Relaxed structures from a DFT study of Ir(acac)3 adsorbed on Ir(111) precovered with 15.5 Zn per nm²

They can include metastable forms and reference structures, such as a clean host or a free molecule. Learned potentials proposed many of the starting structures, and made any amorphous part.

A slab (Ir150Zn25), relaxed in rev-vdW-DF2 with the first 100 atoms held:
175
Lattice="13.643 0 0 -6.8215 11.8152 0 0 0 27.5" pbc="T T F"
Ir 1.364 0.788 6
Ir 4.093 0.788 6
Ir 6.821 0.788 6
Ir 9.55 0.788 6
Ir 12.279 0.788 6
Ir 0 3.151 6
Ir 2.729 3.151 6
Ir 5.457 3.151 6
Ir 8.186 3.151 6
Ir 10.914 3.151 6
Ir -1.364 5.514 6
Ir 1.364 5.514 6
Ir 4.093 5.514 6
Ir 6.822 5.514 6
Ir 9.55 5.514 6
Ir -2.729 7.877 6
Ir 0 7.877 6
Ir 2.729 7.877 6
Ir 5.457 7.877 6
Ir 8.186 7.877 6
Ir -4.093 10.24 6
Ir -1.364 10.24 6
Ir 1.364 10.24 6
Ir 4.093 10.24 6
Ir 6.822 10.24 6
Ir 0 0 8.228
Ir 2.729 0 8.228
Ir 5.457 0 8.228
Ir 8.186 0 8.228
Ir 10.914 0 8.228
Ir -1.364 2.363 8.228
Ir 1.364 2.363 8.228
Ir 4.093 2.363 8.228
Ir 6.822 2.363 8.228
Ir 9.55 2.363 8.228
Ir -2.729 4.726 8.228
Ir 0 4.726 8.228
Ir 2.729 4.726 8.228
Ir 5.457 4.726 8.228
Ir 8.186 4.726 8.228
Ir -4.093 7.089 8.228
Ir -1.364 7.089 8.228
Ir 1.364 7.089 8.228
Ir 4.093 7.089 8.228
Ir 6.821 7.089 8.228
Ir -5.457 9.452 8.228
Ir -2.729 9.452 8.228
Ir 0 9.452 8.228
Ir 2.729 9.452 8.228
Ir 5.457 9.452 8.228
Ir 0 1.575 10.456
Ir 2.729 1.575 10.456
Ir 5.457 1.575 10.456
Ir 8.186 1.575 10.456
Ir 10.914 1.575 10.456
Ir -1.364 3.938 10.456
Ir 1.364 3.938 10.456
Ir 4.093 3.938 10.456
Ir 6.822 3.938 10.456
Ir 9.55 3.938 10.456
Ir -2.729 6.301 10.456
Ir 0 6.301 10.456
Ir 2.729 6.301 10.456
Ir 5.457 6.301 10.456
Ir 8.186 6.301 10.456
Ir -4.093 8.665 10.456
Ir -1.364 8.665 10.456
Ir 1.364 8.665 10.456
Ir 4.093 8.665 10.456
Ir 6.821 8.665 10.456
Ir -5.457 11.027 10.456
Ir -2.729 11.027 10.456
Ir 0 11.027 10.456
Ir 2.729 11.027 10.456
Ir 5.457 11.027 10.456
Ir 1.364 0.788 12.684
Ir 4.093 0.788 12.684
Ir 6.821 0.788 12.684
Ir 9.55 0.788 12.684
Ir 12.279 0.788 12.684
Ir 0 3.151 12.684
Ir 2.729 3.151 12.684
Ir 5.457 3.151 12.684
Ir 8.186 3.151 12.684
Ir 10.914 3.151 12.684
Ir -1.364 5.514 12.684
Ir 1.364 5.514 12.684
Ir 4.093 5.514 12.684
Ir 6.822 5.514 12.684
Ir 9.55 5.514 12.684
Ir -2.729 7.877 12.684
Ir 0 7.877 12.684
Ir 2.729 7.877 12.684
Ir 5.457 7.877 12.684
Ir 8.186 7.877 12.684
Ir -4.093 10.24 12.684
Ir -1.364 10.24 12.684
Ir 1.364 10.24 12.684
Ir 4.093 10.24 12.684
Ir 6.822 10.24 12.684
Ir -1.361 2.361 14.898
Ir 1.368 2.361 14.898
Ir 4.096 2.361 14.898
Ir 6.825 2.361 14.898
Ir 9.554 2.361 14.898
Ir -2.725 4.724 14.898
Ir 0.004 4.724 14.898
Ir 2.732 4.724 14.898
Ir 5.461 4.724 14.898
Ir 8.189 4.724 14.898
Ir -4.089 7.087 14.898
Ir -1.361 7.087 14.898
Ir 1.368 7.087 14.898
Ir 4.096 7.087 14.898
Ir 6.825 7.087 14.898
Ir -5.454 9.45 14.898
Ir -2.725 9.45 14.898
Ir 0.004 9.45 14.898
Ir 2.732 9.45 14.898
Ir 5.461 9.45 14.898
Ir -6.818 11.813 14.898
Ir -4.089 11.813 14.898
Ir -1.361 11.813 14.898
Ir 1.368 11.813 14.898
Ir 4.097 11.813 14.898
Ir -0.001 1.578 17.122
Ir 2.727 1.578 17.123
Ir 5.456 1.578 17.122
Ir 8.185 1.578 17.123
Ir 10.913 1.578 17.122
Ir -1.366 3.941 17.123
Ir 1.363 3.941 17.122
Ir 4.092 3.941 17.123
Ir 6.82 3.941 17.123
Ir 9.549 3.941 17.122
Ir -2.73 6.304 17.122
Ir -0.001 6.304 17.122
Ir 2.727 6.304 17.123
Ir 5.456 6.304 17.122
Ir 8.185 6.304 17.123
Ir -4.094 8.667 17.122
Ir -1.366 8.667 17.122
Ir 1.363 8.667 17.123
Ir 4.092 8.667 17.122
Ir 6.82 8.667 17.122
Ir -5.459 11.03 17.122
Ir -2.73 11.03 17.122
Ir -0.001 11.03 17.122
Ir 2.727 11.03 17.122
Ir 5.456 11.03 17.122
Zn 0 0 19.313
Zn 2.728 0 19.314
Zn 5.457 0.001 19.314
Zn 8.186 0 19.314
Zn 10.914 0.001 19.313
Zn -1.364 2.363 19.314
Zn 1.363 2.364 19.315
Zn 4.093 2.363 19.314
Zn 6.821 2.362 19.313
Zn 9.55 2.364 19.314
Zn -2.729 4.727 19.314
Zn 0 4.728 19.313
Zn 2.728 4.726 19.314
Zn 5.457 4.726 19.314
Zn 8.186 4.726 19.314
Zn -4.093 7.09 19.314
Zn -1.364 7.09 19.315
Zn 1.364 7.089 19.314
Zn 4.094 7.089 19.314
Zn 6.821 7.089 19.314
Zn -5.457 9.452 19.314
Zn -2.729 9.452 19.314
Zn -0.001 9.454 19.315
Zn 2.729 9.453 19.314
Zn 5.457 9.453 19.314

A slab (Ir150Zn25), relaxed in rev-vdW-DF2 with the first 100 atoms held:
175
Lattice="13.643 0 0 -6.8215 11.8152 0 0 0 27.5" pbc="T T F"
Ir 1.364 0.788 6
Ir 4.093 0.788 6
Ir 6.821 0.788 6
Ir 9.55 0.788 6
Ir 12.279 0.788 6
Ir 0 3.151 6
Ir 2.729 3.151 6
Ir 5.457 3.151 6
Ir 8.186 3.151 6
Ir 10.914 3.151 6
Ir -1.364 5.514 6
Ir 1.364 5.514 6
Ir 4.093 5.514 6
Ir 6.822 5.514 6
Ir 9.55 5.514 6
Ir -2.729 7.877 6
Ir 0 7.877 6
Ir 2.729 7.877 6
Ir 5.457 7.877 6
Ir 8.186 7.877 6
Ir -4.093 10.24 6
Ir -1.364 10.24 6
Ir 1.364 10.24 6
Ir 4.093 10.24 6
Ir 6.822 10.24 6
Ir 0 0 8.228
Ir 2.729 0 8.228
Ir 5.457 0 8.228
Ir 8.186 0 8.228
Ir 10.914 0 8.228
Ir -1.364 2.363 8.228
Ir 1.364 2.363 8.228
Ir 4.093 2.363 8.228
Ir 6.822 2.363 8.228
Ir 9.55 2.363 8.228
Ir -2.729 4.726 8.228
Ir 0 4.726 8.228
Ir 2.729 4.726 8.228
Ir 5.457 4.726 8.228
Ir 8.186 4.726 8.228
Ir -4.093 7.089 8.228
Ir -1.364 7.089 8.228
Ir 1.364 7.089 8.228
Ir 4.093 7.089 8.228
Ir 6.821 7.089 8.228
Ir -5.457 9.452 8.228
Ir -2.729 9.452 8.228
Ir 0 9.452 8.228
Ir 2.729 9.452 8.228
Ir 5.457 9.452 8.228
Ir 0 1.575 10.456
Ir 2.729 1.575 10.456
Ir 5.457 1.575 10.456
Ir 8.186 1.575 10.456
Ir 10.914 1.575 10.456
Ir -1.364 3.938 10.456
Ir 1.364 3.938 10.456
Ir 4.093 3.938 10.456
Ir 6.822 3.938 10.456
Ir 9.55 3.938 10.456
Ir -2.729 6.301 10.456
Ir 0 6.301 10.456
Ir 2.729 6.301 10.456
Ir 5.457 6.301 10.456
Ir 8.186 6.301 10.456
Ir -4.093 8.665 10.456
Ir -1.364 8.665 10.456
Ir 1.364 8.665 10.456
Ir 4.093 8.665 10.456
Ir 6.821 8.665 10.456
Ir -5.457 11.027 10.456
Ir -2.729 11.027 10.456
Ir 0 11.027 10.456
Ir 2.729 11.027 10.456
Ir 5.457 11.027 10.456
Ir 1.364 0.788 12.684
Ir 4.093 0.788 12.684
Ir 6.821 0.788 12.684
Ir 9.55 0.788 12.684
Ir 12.279 0.788 12.684
Ir 0 3.151 12.684
Ir 2.729 3.151 12.684
Ir 5.457 3.151 12.684
Ir 8.186 3.151 12.684
Ir 10.914 3.151 12.684
Ir -1.364 5.514 12.684
Ir 1.364 5.514 12.684
Ir 4.093 5.514 12.684
Ir 6.822 5.514 12.684
Ir 9.55 5.514 12.684
Ir -2.729 7.877 12.684
Ir 0 7.877 12.684
Ir 2.729 7.877 12.684
Ir 5.457 7.877 12.684
Ir 8.186 7.877 12.684
Ir -4.093 10.24 12.684
Ir -1.364 10.24 12.684
Ir 1.364 10.24 12.684
Ir 4.093 10.24 12.684
Ir 6.822 10.24 12.684
Ir -1.36 2.36 14.9
Ir 1.369 2.36 14.9
Ir 4.097 2.36 14.9
Ir 6.826 2.36 14.9
Ir 9.555 2.36 14.9
Ir -2.724 4.723 14.9
Ir 0.005 4.723 14.9
Ir 2.733 4.723 14.9
Ir 5.462 4.723 14.9
Ir 8.19 4.723 14.9
Ir -4.088 7.086 14.9
Ir -1.36 7.086 14.9
Ir 1.369 7.086 14.9
Ir 4.098 7.086 14.9
Ir 6.826 7.086 14.9
Ir -5.453 9.45 14.9
Ir -2.724 9.45 14.9
Ir 0.005 9.45 14.9
Ir 2.733 9.45 14.9
Ir 5.462 9.45 14.9
Ir -6.817 11.813 14.9
Ir -4.088 11.813 14.9
Ir -1.36 11.813 14.9
Ir 1.369 11.813 14.9
Ir 4.097 11.813 14.9
Ir -0.001 1.576 17.122
Ir 2.727 1.576 17.122
Ir 5.456 1.576 17.122
Ir 8.185 1.576 17.122
Ir 10.913 1.576 17.122
Ir -1.366 3.939 17.122
Ir 1.363 3.939 17.122
Ir 4.092 3.939 17.122
Ir 6.82 3.939 17.122
Ir 9.549 3.939 17.122
Ir -2.73 6.302 17.122
Ir -0.001 6.302 17.122
Ir 2.727 6.302 17.122
Ir 5.456 6.302 17.122
Ir 8.185 6.302 17.122
Ir -4.094 8.665 17.122
Ir -1.366 8.665 17.122
Ir 1.363 8.665 17.122
Ir 4.092 8.665 17.122
Ir 6.82 8.665 17.122
Ir -5.458 11.028 17.122
Ir -2.73 11.028 17.122
Ir -0.001 11.028 17.122
Ir 2.727 11.028 17.122
Ir 5.456 11.028 17.122
Zn 1.367 0.786 19.309
Zn 4.096 0.786 19.309
Zn 6.824 0.786 19.309
Zn 9.553 0.786 19.309
Zn 12.281 0.786 19.309
Zn 0.003 3.149 19.309
Zn 2.731 3.149 19.309
Zn 5.46 3.149 19.309
Zn 8.189 3.149 19.309
Zn 10.917 3.149 19.309
Zn -1.362 5.512 19.309
Zn 1.367 5.512 19.309
Zn 4.096 5.512 19.309
Zn 6.824 5.512 19.309
Zn 9.553 5.512 19.309
Zn -2.726 7.875 19.309
Zn 0.003 7.875 19.309
Zn 2.731 7.875 19.309
Zn 5.46 7.875 19.309
Zn 8.189 7.875 19.309
Zn -4.09 10.238 19.309
Zn -1.362 10.238 19.309
Zn 1.367 10.238 19.309
Zn 4.096 10.238 19.309
Zn 6.824 10.238 19.309

A slab (C15H21Ir151O6Zn25), relaxed in rev-vdW-DF2 with the first 100 atoms held:
218
Lattice="13.643 0 0 -6.8215 11.8152 0 0 0 37.5" pbc="T T F"
Ir 1.364 0.788 6
Ir 4.093 0.788 6
Ir 6.821 0.788 6
Ir 9.55 0.788 6
Ir 12.279 0.788 6
Ir 0 3.151 6
Ir 2.729 3.151 6
Ir 5.457 3.151 6
Ir 8.186 3.151 6
Ir 10.914 3.151 6
Ir -1.364 5.514 6
Ir 1.364 5.514 6
Ir 4.093 5.514 6
Ir 6.822 5.514 6
Ir 9.55 5.514 6
Ir -2.729 7.877 6
Ir 0 7.877 6
Ir 2.729 7.877 6
Ir 5.457 7.877 6
Ir 8.186 7.877 6
Ir -4.093 10.24 6
Ir -1.364 10.24 6
Ir 1.364 10.24 6
Ir 4.093 10.24 6
Ir 6.822 10.24 6
Ir 0 0 8.228
Ir 2.729 0 8.228
Ir 5.457 0 8.228
Ir 8.186 0 8.228
Ir 10.914 0 8.228
Ir -1.364 2.363 8.228
Ir 1.364 2.363 8.228
Ir 4.093 2.363 8.228
Ir 6.822 2.363 8.228
Ir 9.55 2.363 8.228
Ir -2.729 4.726 8.228
Ir 0 4.726 8.228
Ir 2.729 4.726 8.228
Ir 5.457 4.726 8.228
Ir 8.186 4.726 8.228
Ir -4.093 7.089 8.228
Ir -1.364 7.089 8.228
Ir 1.364 7.089 8.228
Ir 4.093 7.089 8.228
Ir 6.821 7.089 8.228
Ir -5.457 9.452 8.228
Ir -2.729 9.452 8.228
Ir 0 9.452 8.228
Ir 2.729 9.452 8.228
Ir 5.457 9.452 8.228
Ir 0 1.575 10.456
Ir 2.729 1.575 10.456
Ir 5.457 1.575 10.456
Ir 8.186 1.575 10.456
Ir 10.914 1.575 10.456
Ir -1.364 3.938 10.456
Ir 1.364 3.938 10.456
Ir 4.093 3.938 10.456
Ir 6.822 3.938 10.456
Ir 9.55 3.938 10.456
Ir -2.729 6.301 10.456
Ir 0 6.301 10.456
Ir 2.729 6.301 10.456
Ir 5.457 6.301 10.456
Ir 8.186 6.301 10.456
Ir -4.093 8.665 10.456
Ir -1.364 8.665 10.456
Ir 1.364 8.665 10.456
Ir 4.093 8.665 10.456
Ir 6.821 8.665 10.456
Ir -5.457 11.027 10.456
Ir -2.729 11.027 10.456
Ir 0 11.027 10.456
Ir 2.729 11.027 10.456
Ir 5.457 11.027 10.456
Ir 1.364 0.788 12.684
Ir 4.093 0.788 12.684
Ir 6.821 0.788 12.684
Ir 9.55 0.788 12.684
Ir 12.279 0.788 12.684
Ir 0 3.151 12.684
Ir 2.729 3.151 12.684
Ir 5.457 3.151 12.684
Ir 8.186 3.151 12.684
Ir 10.914 3.151 12.684
Ir -1.364 5.514 12.684
Ir 1.364 5.514 12.684
Ir 4.093 5.514 12.684
Ir 6.822 5.514 12.684
Ir 9.55 5.514 12.684
Ir -2.729 7.877 12.684
Ir 0 7.877 12.684
Ir 2.729 7.877 12.684
Ir 5.457 7.877 12.684
Ir 8.186 7.877 12.684
Ir -4.093 10.24 12.684
Ir -1.364 10.24 12.684
Ir 1.364 10.24 12.684
Ir 4.093 10.24 12.684
Ir 6.822 10.24 12.684
Ir -1.36 2.36 14.901
Ir 1.369 2.36 14.901
Ir 4.097 2.361 14.902
Ir 6.826 2.36 14.901
Ir 9.555 2.361 14.902
Ir -2.724 4.724 14.902
Ir 0.004 4.724 14.902
Ir 2.733 4.723 14.902
Ir 5.461 4.723 14.901
Ir 8.19 4.723 14.902
Ir -4.089 7.087 14.901
Ir -1.36 7.087 14.902
Ir 1.369 7.086 14.901
Ir 4.097 7.087 14.9
Ir 6.826 7.087 14.902
Ir -5.453 9.45 14.902
Ir 0.004 9.45 14.902
Ir 2.733 9.45 14.9
Ir 5.461 9.45 14.901
Ir -2.724 9.45 14.901
Ir -6.817 11.813 14.902
Ir -4.089 11.813 14.902
Ir -1.36 11.813 14.902
Ir 1.368 11.813 14.901
Ir 4.097 11.813 14.902
Ir -0.002 1.576 17.123
Ir 2.727 1.576 17.124
Ir 5.455 1.576 17.123
Ir 8.183 1.577 17.122
Ir 10.913 1.577 17.122
Ir -1.367 3.939 17.123
Ir 1.363 3.939 17.122
Ir 4.091 3.939 17.124
Ir 6.82 3.939 17.122
Ir 9.548 3.94 17.125
Ir -2.731 6.303 17.124
Ir -0.002 6.303 17.123
Ir 2.728 6.303 17.122
Ir 5.455 6.302 17.122
Ir 8.184 6.302 17.123
Ir -4.093 8.666 17.121
Ir -1.367 8.666 17.123
Ir 1.363 8.666 17.122
Ir 4.09 8.666 17.122
Ir 6.819 8.666 17.122
Ir -5.459 11.029 17.124
Ir -2.731 11.028 17.124
Ir -0.002 11.028 17.123
Ir 2.727 11.028 17.121
Ir 5.456 11.028 17.123
Zn 1.365 0.787 19.312
Zn 4.094 0.787 19.311
Zn 6.821 0.787 19.31
Zn 9.552 0.786 19.297
Zn 12.28 0.787 19.312
Zn 0.001 3.15 19.311
Zn 5.459 3.149 19.313
Zn 2.729 3.15 19.312
Zn 8.187 3.151 19.313
Zn 10.916 3.15 19.318
Zn -1.367 5.512 19.307
Zn 1.37 5.513 19.302
Zn 4.095 5.514 19.314
Zn 6.822 5.509 19.305
Zn 9.551 5.513 19.319
Zn -2.727 7.875 19.315
Zn 0.001 7.878 19.308
Zn 2.729 7.876 19.313
Zn 5.456 7.877 19.307
Zn 8.191 7.879 19.3
Zn -4.092 10.239 19.313
Zn -1.363 10.239 19.313
Zn 1.365 10.239 19.311
Zn 4.094 10.239 19.312
Zn 6.822 10.238 19.312
H 9.261 1.246 22.033
H 7.606 7.006 22.019
H 0.112 5.214 22.112
H -0.292 6.801 22.785
C 0.083 5.802 23.046
C 9.363 0.88 23.068
C 7.252 7.126 23.055
H 8.619 0.093 23.244
H 10.374 0.452 23.154
H 6.367 6.478 23.163
H 6.957 8.171 23.214
H 1.107 5.877 23.433
O 10.033 3.003 23.793
O -2.095 5.35 23.787
O 8.758 5.488 23.784
C 9.216 2.035 24.019
C -0.848 5.139 24.023
C 8.328 6.681 24.006
C 8.248 1.98 25.036
Ir 10.112 4.617 24.99
C 8.767 7.552 25.016
H 8.305 8.539 25.029
H 7.627 1.086 25.056
C -0.315 4.348 25.055
H 0.771 4.274 25.085
C 7.99 2.934 26.032
C -1.011 3.644 26.049
C -3.922 7.304 26.014
O 11.356 3.62 26.213
O 8.619 4.042 26.207
O -3.283 6.204 26.2
H 6.382 1.739 26.865
H 0.831 2.887 26.911
H -2.505 8.65 26.887
H -4.177 9.287 26.858
H -0.565 1.77 26.983
C 6.891 2.695 27.033
H 6.156 3.511 26.975
C -3.568 8.386 26.999
C -0.253 2.823 27.057
H 7.312 2.71 28.049
H -3.701 8.01 28.023
H -0.504 3.163 28.072

A slab (C15H21Ir151O6Zn25), relaxed in rev-vdW-DF2 with the first 100 atoms held:
218
Lattice="13.643 0 0 -6.8215 11.8152 0 0 0 37.5" pbc="T T F"
Ir 1.364 0.788 6
Ir 4.093 0.788 6
Ir 6.821 0.788 6
Ir 9.55 0.788 6
Ir 12.279 0.788 6
Ir 0 3.151 6
Ir 2.729 3.151 6
Ir 5.457 3.151 6
Ir 8.186 3.151 6
Ir 10.914 3.151 6
Ir -1.364 5.514 6
Ir 1.364 5.514 6
Ir 4.093 5.514 6
Ir 6.822 5.514 6
Ir 9.55 5.514 6
Ir -2.729 7.877 6
Ir 0 7.877 6
Ir 2.729 7.877 6
Ir 5.457 7.877 6
Ir 8.186 7.877 6
Ir -4.093 10.24 6
Ir -1.364 10.24 6
Ir 1.364 10.24 6
Ir 4.093 10.24 6
Ir 6.822 10.24 6
Ir 0 0 8.228
Ir 2.729 0 8.228
Ir 5.457 0 8.228
Ir 8.186 0 8.228
Ir 10.914 0 8.228
Ir -1.364 2.363 8.228
Ir 1.364 2.363 8.228
Ir 4.093 2.363 8.228
Ir 6.822 2.363 8.228
Ir 9.55 2.363 8.228
Ir -2.729 4.726 8.228
Ir 0 4.726 8.228
Ir 2.729 4.726 8.228
Ir 5.457 4.726 8.228
Ir 8.186 4.726 8.228
Ir -4.093 7.089 8.228
Ir -1.364 7.089 8.228
Ir 1.364 7.089 8.228
Ir 4.093 7.089 8.228
Ir 6.821 7.089 8.228
Ir -5.457 9.452 8.228
Ir -2.729 9.452 8.228
Ir 0 9.452 8.228
Ir 2.729 9.452 8.228
Ir 5.457 9.452 8.228
Ir 0 1.575 10.456
Ir 2.729 1.575 10.456
Ir 5.457 1.575 10.456
Ir 8.186 1.575 10.456
Ir 10.914 1.575 10.456
Ir -1.364 3.938 10.456
Ir 1.364 3.938 10.456
Ir 4.093 3.938 10.456
Ir 6.822 3.938 10.456
Ir 9.55 3.938 10.456
Ir -2.729 6.301 10.456
Ir 0 6.301 10.456
Ir 2.729 6.301 10.456
Ir 5.457 6.301 10.456
Ir 8.186 6.301 10.456
Ir -4.093 8.665 10.456
Ir -1.364 8.665 10.456
Ir 1.364 8.665 10.456
Ir 4.093 8.665 10.456
Ir 6.821 8.665 10.456
Ir -5.457 11.027 10.456
Ir -2.729 11.027 10.456
Ir 0 11.027 10.456
Ir 2.729 11.027 10.456
Ir 5.457 11.027 10.456
Ir 1.364 0.788 12.684
Ir 4.093 0.788 12.684
Ir 6.821 0.788 12.684
Ir 9.55 0.788 12.684
Ir 12.279 0.788 12.684
Ir 0 3.151 12.684
Ir 2.729 3.151 12.684
Ir 5.457 3.151 12.684
Ir 8.186 3.151 12.684
Ir 10.914 3.151 12.684
Ir -1.364 5.514 12.684
Ir 1.364 5.514 12.684
Ir 4.093 5.514 12.684
Ir 6.822 5.514 12.684
Ir 9.55 5.514 12.684
Ir -2.729 7.877 12.684
Ir 0 7.877 12.684
Ir 2.729 7.877 12.684
Ir 5.457 7.877 12.684
Ir 8.186 7.877 12.684
Ir -4.093 10.24 12.684
Ir -1.364 10.24 12.684
Ir 1.364 10.24 12.684
Ir 4.093 10.24 12.684
Ir 6.822 10.24 12.684
Ir -1.36 2.361 14.902
Ir 1.368 2.361 14.901
Ir 4.097 2.36 14.901
Ir 6.826 2.361 14.902
Ir 9.555 2.361 14.902
Ir -2.724 4.723 14.902
Ir 0.004 4.723 14.902
Ir 2.733 4.724 14.902
Ir 5.462 4.723 14.901
Ir 8.19 4.723 14.902
Ir -4.089 7.086 14.902
Ir -1.36 7.086 14.901
Ir 1.369 7.087 14.902
Ir 4.097 7.087 14.901
Ir 6.826 7.087 14.901
Ir -5.453 9.45 14.901
Ir -2.724 9.45 14.902
Ir 0.005 9.45 14.902
Ir 2.733 9.45 14.902
Ir 5.461 9.45 14.902
Ir -6.817 11.813 14.901
Ir -4.089 11.813 14.901
Ir -1.36 11.813 14.902
Ir 1.369 11.813 14.901
Ir 4.097 11.813 14.902
Ir -0.002 1.576 17.124
Ir 2.727 1.576 17.122
Ir 5.455 1.577 17.123
Ir 8.184 1.576 17.124
Ir 10.912 1.576 17.124
Ir -1.366 3.939 17.124
Ir 1.362 3.939 17.122
Ir 4.092 3.939 17.122
Ir 6.819 3.939 17.124
Ir 9.548 3.939 17.124
Ir -2.73 6.302 17.123
Ir -0.003 6.303 17.122
Ir 2.727 6.303 17.124
Ir 5.456 6.302 17.12
Ir 8.184 6.303 17.124
Ir -4.095 8.665 17.123
Ir -1.366 8.664 17.122
Ir 1.363 8.665 17.126
Ir 4.09 8.665 17.124
Ir 6.82 8.665 17.122
Ir -5.459 11.029 17.122
Ir -2.731 11.029 17.122
Ir 0 11.029 17.122
Ir 2.726 11.029 17.122
Ir 5.456 11.029 17.122
Zn 1.366 0.787 19.313
Zn 4.094 0.787 19.31
Zn 6.823 0.787 19.312
Zn 9.551 0.786 19.314
Zn 12.281 0.786 19.312
Zn 0.002 3.15 19.311
Zn 2.73 3.149 19.309
Zn 5.458 3.15 19.313
Zn 8.187 3.15 19.312
Zn 10.916 3.15 19.312
Zn -1.362 5.513 19.314
Zn 1.363 5.514 19.302
Zn 4.097 5.512 19.306
Zn 6.822 5.513 19.313
Zn 9.552 5.513 19.312
Zn -2.727 7.874 19.309
Zn 0.002 7.875 19.316
Zn 2.73 7.876 19.322
Zn 5.46 7.873 19.305
Zn 8.187 7.877 19.314
Zn -4.094 10.239 19.308
Zn -1.359 10.239 19.296
Zn 1.367 10.239 19.318
Zn 4.092 10.241 19.304
Zn 6.824 10.239 19.308
H -1.964 9.717 22.075
H 2.859 5.094 22.414
H 5.288 8.975 22.434
H 1.08 5.265 22.483
H 3.915 7.133 22.517
H 4.348 10.494 22.493
H -1.464 11.287 22.726
C -1.988 10.354 22.976
C 2.014 5.359 23.061
C 4.673 9.617 23.076
C 3.203 7.576 23.212
H -3.038 10.568 23.213
C 2.132 6.755 23.609
C 3.468 8.896 23.616
H 1.951 4.643 23.894
H 5.284 9.993 23.911
O 0.003 9.666 24
C -1.279 9.648 24.098
O 1.195 7.071 24.43
O 2.767 9.597 24.434
H -3.114 9.114 25.018
C -2.032 9.028 25.109
Ir 1.18 8.831 25.4
C -1.557 8.305 26.212
O 1.041 10.586 26.369
O -0.324 8.098 26.513
O 2.438 7.967 26.708
H -3.571 7.896 26.911
H -2.379 6.592 27.195
C -2.53 7.682 27.178
H 8.593 1.122 27.294
C 1.685 10.807 27.459
C 2.87 8.596 27.742
C 8.28 0.366 28.029
H 4.676 7.472 27.987
C 2.541 9.909 28.118
H 7.206 0.517 28.211
H -2.331 8.052 28.194
C 3.814 7.787 28.592
H 3.307 6.872 28.931
H 8.83 0.522 28.964
H 3.004 10.274 29.033
H 4.169 8.347 29.464
